Within r2SCAN+rVV10, Ga(HF2)F2 [C2/c] is found to have an in-plane electron effective mass of 0.55 mₑ, an electron density-of-states effective mass of 0.58 mₑ, an effective density of states in the conduction band at 300 K of 1.1e+19 cm^-3, an energy offset of the second conduction band from the first of 2.93 eV, an effective mass (holes) of 3.6 mₑ and a hole effective mass parallel to the layers of 2.4 mₑ.
Within r2SCAN, Ni12Pd2Ge7 [P-6] is found to have a bulk resistivity times mean free path along the axis where the product is largest of 21.0 ×10⁻¹⁶ Ω m².